First-principles data

TaV3In2C2 [P3m1]
functional: PET-MAD-S 1.6 (machine-learned potential)
remark: without LO-TO splitting
ω_max(Γ): 665 cm^-1